LuZnPO (R-3m), -1.6% uniaxial strain along [1-100] | PBEsol (remark: doubtful) | static permittivity: 19
YAlWO6 (P312) | r2SCAN | static permittivity: 23
Ba4ClF7 (Pm) | r2SCAN | static permittivity: 12
monoclinic ordered AgTe0.5S1.5 (Cc) | PBEsol (remark: doubtful) | static permittivity: 18
tetragonal ordered Mg0.4Hg0.2Zn0.4Te (I-4m2), at 1.5 GPa | PBEsol (remark: doubtful) | static permittivity: 12
monoclinic ordered MgSiAs1.5P0.5 (C2) | PBEsol (remark: doubtful) | static permittivity: 12
InGaAl4P2As4 (Cm) | PBEsol | static permittivity: 12
monoclinic strontium scandate (SrSc2O4) (P21/m) | r2SCAN | static permittivity: 15
monoclinic ordered Sr0.5Ca0.5S2 (P2/c) | PBEsol | static permittivity: 11
orthorhombic lanthanum gallium oxide, biaxially strained by +0.75% in the (001) plane | PBEsol | static permittivity: 28; vs measured: unstrained LaGaO3 (perovskite, Pnma): static permittivity 25 (298 K)
tetragonal ordered In0.4Ga0.2Al0.4N (I-4m2) | PBEsol (remark: doubtful) | static permittivity: 11
tetragonal NaLiAg2HfS4 (P-42m) | AM05 | static permittivity: 7